First-principles data

Q: What does DFT-HSE06 give for Nb24InLa7O72 (space group Cm)?
A: The calculated band gap with spin-orbit coupling is 3.41 eV.

Q: What does DFT-HSE06 give for HfMo7S16 (space group Cm)?
A: The calculated band gap with spin-orbit coupling is 0.00 eV.

Task: estimate the r2SCANh result for BiAl23In8P32 (space group P-42m).
Answer: calculated band gap with spin-orbit coupling 1.09 eV, density 3.24 g/cm³ and energy above competing phases 38 meV/atom

Task: estimate the HSE06+D3 result for BiAu3(NO2)4(NO3)16 (space group P-1).
Answer: calculated band gap with spin-orbit coupling 3.53 eV, density 3.07 g/cm³ and energy above competing phases 6 meV/atom

Q: What does r2SCAN's bands with HSE06's correction to the gap (with spin-orbit coupling) give for Ag3SbS4 (space group Pmn21) (temperature: 300, carriers: electrons, doping: 19)?
A: The calculated band gap with spin-orbit coupling is 1.32 eV.

Q: What does DFT-HSE06 give for LiAg3Ir4S8O32 (space group C2/m)?
A: The calculated band gap with spin-orbit coupling is 3.60 eV, the density is 4.98 g/cm³ and the energy above competing phases is 7 meV/atom.

Q: What does r2SCANh give for In6Bi17YO36 (space group P1)?
A: The calculated band gap with spin-orbit coupling is 3.10 eV, the density is 8.31 g/cm³ and the energy above competing phases is 71 meV/atom.

Q: What does r2SCANh give for Zn24CdMg7O32 (space group P1)?
A: The calculated band gap with spin-orbit coupling is 2.59 eV, the density is 5.17 g/cm³ and the energy above competing phases is 29 meV/atom.

Q: What does DFT-HSE06 give for GeV16Si7O56 (space group R-3)?
A: The calculated band gap with spin-orbit coupling is 3.81 eV.

Q: What does DFT-r2SCAN give for Ti8ScLa7Sb8O48 (space group P312)?
A: The calculated band gap with spin-orbit coupling is 3.41 eV.

Q: What does DFT-HSE06 give for W8Cu4Bi3LuO32 (space group P-1)?
A: The calculated band gap with spin-orbit coupling is 2.06 eV, the density is 7.92 g/cm³ and the energy above competing phases is 26 meV/atom.

Task: estimate the DFT-HSE06 result for Ti20ZrPt3Ba24O72 (space group P3m1).
Answer: calculated band gap with spin-orbit coupling 3.36 eV

Q: What does r2SCANh give for In16BeSr15O40 (space group P1)?
A: The calculated band gap with spin-orbit coupling is 2.00 eV, the density is 5.71 g/cm³ and the energy above competing phases is 79 meV/atom.

Task: estimate the r2SCANh result for ZnCd16Hg15O32 (space group C2/m).
Answer: calculated band gap with spin-orbit coupling 1.84 eV, density 8.85 g/cm³ and energy above competing phases 18 meV/atom

Q: What does r2SCANh give for Cd8Be8Ge16AsP31 (space group P1)?
A: The calculated band gap with spin-orbit coupling is 1.71 eV, the density is 4.14 g/cm³ and the energy above competing phases is 47 meV/atom.

Q: What does r2SCANh give for Al15ScSi8Se8 (space group C2)?
A: The calculated band gap with spin-orbit coupling is 1.85 eV, the density is 2.87 g/cm³ and the energy above competing phases is 127 meV/atom.